Simulation summary

Task: estimate the r²SCAN result for BiCuMo2O8 [P1] (remark: signs depend on the cell's orientation).
Answer: electro-optic coefficient r63 -2.99 pm/V, electro-optic coefficient r62 -2.79 pm/V, electro-optic coefficient r51 -2.20 pm/V, electro-optic coefficient r53 -1.41 pm/V, electro-optic coefficient r31 1.26 pm/V and electro-optic coefficient r32 1.17 pm/V

Task: estimate the r²SCAN+U and HSE06 result for SrCoRuO6 [P312].
Answer: maximum TSM electromechanical coupling k² 1.9 %, thin-film piezo coefficient e31f (max.) 0.54 C m⁻² and highest piezoelectric harvester figure of merit 2.1 GPa